1. K2Ac2Zr3O10 [I4/mmm]: r2SCAN meta-GGA ΔE(VB1–VB2) 0.00 eV
2. PtRuO4 [Cmmm]: r2SCAN meta-GGA interband absorption edge 0.39 eV, absorptance averaged over the solar spectrum in the opaque limit 63 %, T_vis of a 10 nm film 42 %, width of the photon-energy range with hyperbolic dispersion 0.00 eV, mean imaginary part of the interband dielectric function from 800 to 2500 nm 7.6
3. YF3 [Cmcm]: r2SCAN meta-GGA C44 32.7 GPa, C55 74.1 GPa, C66 47.2 GPa
4. Ta2BAs [P63/mmc]: r2SCAN meta-GGA ρλ product along the least favorable axis 29.7 ×10⁻¹⁶ Ω m²
5. BaSrZn10 [Pmmm]: r2SCAN meta-GGA Ba 5d projected DOS at the Fermi level (states/eV per Ba atom) 0.88, Sr 4d projected DOS at the Fermi level (states/eV per Sr atom) 0.72, Zn 3d projected DOS at the Fermi level (states/eV per Zn atom) 0.007
6. Co3Ni2Ir6 [P-1]: r2SCAN meta-GGA abs(m_spin) on Co (SOC) 1.98 μB, abs(m_spin) on Ni (SOC) 0.58 μB
7. TaNb2Te4Se2 [P3m1]: r2SCAN+rVV10 abs(m_spin) on Ta (SOC) 0.36 μB, abs(m_spin) on Nb (SOC) 0.53 μB
8. La3NBr6 [Pbca]: r2SCAN+rVV10 volume per atom 28.4 A^3/atom
9. AgAu6Bi [P4/mmm]: HSE06 hybrid DFT theoretical VBM–CBM gap 0.00 eV
10. BaIrCuAl5 [Imm2]: r2SCAN meta-GGA (remark: metallic, and in good metals electrons carry most of the heat) κe (Wiedemann–Franz, 300 K) 39 W/(m·K), bulk/shear modulus ratio 1.31, longitudinal sound velocity 5.10 km s⁻¹, transverse acoustic velocity 3.13 km s⁻¹, vm 3.46 km s⁻¹, ΘD 384 K, minimum lattice thermal conductivity κ_min 0.88 W/(m·K)
11. Eu2H2BrCl [P4mm]: HSE06 hybrid DFT theoretical VBM–CBM gap 2.41 eV
12. V12RuGa3 [Pmmm]: r2SCAN meta-GGA Ga 4p orbital occupancy per atom 2.7, EF-referenced center of mass of the occupied Ga 4p partial DOS -2.92 eV
13. C2H10F7N2Ta [C2/c]: r2SCAN+rVV10 first-order pressure coefficient of the electronic gap 45.3 meV/GPa, theoretical derivative of the band gap with respect to ln V -1.01 eV, theoretical slope of the minimum direct gap vs. ln(V/V0) -0.55 eV, bulk modulus (K) 22.4 GPa
14. CaMg30CoO32 [P4/mmm]: r2SCAN+U enthalpy of formation -2.98 eV per atom
15. Pd2IrO6 [Pnnm]: r2SCAN meta-GGA shear modulus 91.6 GPa, Young's modulus E 239 GPa, Poisson's ratio 0.31, D_calc 8.71 g/cm^3, bulk modulus (K) 204 GPa, elastic anisotropy (universal index) 1.4
16. V4C2SbS [P-6m2]: r2SCAN meta-GGA Sb 5p orbital occupancy per atom 3.5, EF-referenced center of mass of the occupied Sb 5p partial DOS -4.29 eV, S 3p orbital occupancy per atom 4.6, EF-referenced center of mass of the occupied S 3p partial DOS -5.67 eV